First-principles data

r²SCAN with HSE06 band edges predicts that Si on As's site in SbO(AsO4) (P212121) (in the growth that favours it most) (remark: further charges may be stable) has a defect formation energy with EF halfway between the VBM and CBM of 1.45 eV. r²SCAN+rVV10 with HSE06 band edges predicts that Ag on Zn's site in AgZnInSe3 (Cm) (in the growth that favours it most) has a defect formation energy with EF halfway between the VBM and CBM of 0.25 eV. r²SCAN with HSE06 band edges predicts that lithium-site dysprosium in HfLiRbS3 (Cmcm, #63) (in the growth that favours it most) has a defect formation energy with EF halfway between the VBM and CBM of 0.96 eV. r²SCAN+rVV10 with HSE06 band edges predicts that F on Te's site in MgZnTe2 (I-42d) (in the growth that favours it most) has a defect formation energy with EF halfway between the VBM and CBM of 1.83 eV. r²SCAN+rVV10 with HSE06 band edges gives Te vacancy in Cu2CdSiTe2Se2 (Fmm2) (in the growth that favours it most) a defect formation energy with EF halfway between the VBM and CBM of 1.86 eV. r²SCAN with HSE06 band edges gives a strontium-on-scandium antisite defect in Sc2SrF8 (C2/m, #12) (in the growth that favours it most) (remark: further charges may be stable) a defect formation energy with EF halfway between the VBM and CBM of -0.20 eV. r²SCAN with HSE06 band edges predicts that interstitial H in Y2ZnO4 (C2/m) (in the growth that favours it most) has a defect formation energy with EF halfway between the VBM and CBM of 0.52 eV. r²SCAN with HSE06 band edges gives selenium-site sulfur in GeIrSe (P21, #4) (site 2a at 0.34 0.26 0.94, in the growth that favours it most) a defect formation energy with EF halfway between the VBM and CBM of -0.03 eV.